Computed values

With r2SCAN, we obtain for an O atom (bonded to 2 In and 1 Ga; 3.38 Å from the defect) at an O vacancy holding one H (charge -1; as H on metal; the missing O was bonded to 1 In, 1 Ga and 1 Zn; nearest metals In at 1.5 Å, Ga at 1.6 Å, Ga at 2.6 Å, Ga at 3.5 Å and Ga at 3.6 Å) in InGaZnO4 in the amorphous phase (remark: not checked against measurements; a learned potential made the glass; the structure isn't a minimum in HSE06; metals trap two of the electrons, and in HSE06 such forms are almost never as stable as charge +1; without the cell's charged background, about 0.2 eV higher per unit of positive charge; with the core hole its sign may differ) an initial-state O 1s binding energy relative to the average for oxygen in the defect-free film of -0.63 eV and a change in the atom's initial-state O 1s binding energy on introducing the defect of -0.36 eV.